compound  case  theory  remark  result
F⁺ fragment ion production via e⁻ + RhOF → RhO + F⁺ + 2e⁻ in the gas phase  -  PBE0-D3(BJ)//ωB97X-D3(BJ)  not checked against measurements  0 K thermochemical limit for the reaction 21.43 eV
ICl2 + Cl channel of gas-phase ICl3 dissociation  -  B2GP-PLYP-D3(BJ)//ωB97X-D3(BJ)  not checked against measurements  bond dissociation energy (BDE) at 0 K 1.52 eV
Si(110), with one H on each top Si atom  etch step (*Si)(*SiH)SiF2 + HCl(g) → (*SiH)SiClF2 + *SiH (HCl breaking the Si-Si back bond; once the site has reacted with 1 HF), 1.25 nm² cell  HSE06-D3(BJ)//r2SCAN+rVV10 with a ωB97M-V cluster correction  not checked against measurements  ΔE_ads prior to reaction (< 0 when bound) -0.22 eV; energy of the product state with respect to the non-interacting reactants -1.57 eV
β-ZrF4(100) slab  ligand transfer F* + HCl → Cl* + HF, which hands Cl to a top Zr atom (originally bonded to 6 F), 1.54 nm² cell  rev-vdW-DF2//r2SCAN+rVV10  r2SCAN+rVV10 missed its lab check on barriers; a barrierless path may exist  activation barrier relative to the adsorbed state 0.52 eV; ΔE_TS (relative to the separated reactants) 0.04 eV; reverse activation energy from the adsorbed products 0.13 eV; overall energy barrier, desorption included (largest energy rise from any state to any later state) 0.76 eV